DFT results

compound	symmetry	method	result
Au₁₂Pd₅Sr₂	R-3m	r²SCAN	Fermi-level DOS including spin-orbit effects 0.31 per eV per atom
GaZn₃Au₈Ca₂	C222	r²SCAN	Fermi-level DOS including spin-orbit effects 0.34 per eV per atom
Ti3Pt2Zn	Pmma	r²SCAN	Fermi-level DOS including spin-orbit effects 0.41 per eV per atom; atomisation energy per atom including spin-orbit effects 5.04 eV per atom
Y₈SiTe₄S₃	R-3m	r2SCAN+rVV10	Fermi-level DOS including spin-orbit effects 0.40 per eV per atom
Zn₅Au₄Ta	P4/mmm	r²SCAN	Fermi-level DOS including spin-orbit effects 0.29 per eV per atom
Fe₂NaI₈	C2/m	r2SCAN+U+rVV10	Fermi-level DOS including spin-orbit effects 0.37 per eV per atom
SnLa₃As	Pnma	r2SCAN+rVV10	Fermi-level DOS including spin-orbit effects 0.67 per eV per atom
Np₂AsH₂Se	P-3m1	r²SCAN	Fermi-level DOS including spin-orbit effects 0.69 per eV per atom
AuMn₃Ti₄	P4/mmm	r²SCAN	Fermi-level DOS including spin-orbit effects 0.61 per eV per atom
GaHf₃CN	P-3m1	r²SCAN	Fermi-level DOS including spin-orbit effects 0.31 per eV per atom
Pt₃RhCo₄	C2/m	r²SCAN	Fermi-level DOS including spin-orbit effects 0.71 per eV per atom; atomisation energy per atom including spin-orbit effects 4.95 eV per atom
RhFe₄Hf₅	P4/mmm	r²SCAN	Fermi-level DOS including spin-orbit effects 0.38 per eV per atom; atomisation energy per atom including spin-orbit effects 5.69 eV per atom